Simulation summary

compound  symmetry  case  method  remark  result
hexagonal Cu1 Mg3 Pt1 Rh1 Y3 (11-20)  P-6  terminated by half a layer of Mg over 2 Y  r²SCAN  -  work function 2.96 eV
NiSO4  Cmcm  (110) surface, ending in half a plane of Ni over O, from the bulk band edges  r2SCAN+U  -  electron affinity 3.81 eV
β-NbH (110)  -  terminated by Nb over NbH<sub>2</sub> and, on the other side, terminated by NbH<sub>2</sub> over Nb  r²SCAN  -  mean surface energy 2.26 J/m²; mean tensile surface stress averaged over directions 1.6 N/m
cubic RuTe<sub>2</sub>  -  substitutional nitrogen impurity at the tellurium site (N<sub>Te</sub>), at the chemical potential limit most favorable to the defect  r2SCAN with HSE06 band edges  further charges may be stable  formation energy with Fermi level at valence band top (charge +3) 2.45 eV; formation energy with Fermi level at valence band top (charge +2) 2.89 eV
ThAuSi  P-6m2  dilute P solute  r²SCAN  it replaces Si; with a chemical potential of -1.19 eV for the replaced atom  heat of solution from its element -1.73 eV
SnGe3Te4  Pmmm  (001) surface, ending in half a plane of SnTe over GeTe  r2SCAN+rVV10  -  surface energy 0.45 J/m²
Ti2O(PO4)2  P-1  Nb on Ti's site, site 2i at 0.28 0.77 0.15  r2SCAN with HSE06 band edges  further charges may be stable  unpaired electrons (charge +1) 0.00; unpaired electrons (charge 0) 1
orthorhombic Cu4 Ti1  Pnma  Cu_Ti–Ti_Cu double antisite, charge: 0  r²SCAN  -  energy to exchange two nearby atoms 0.93 eV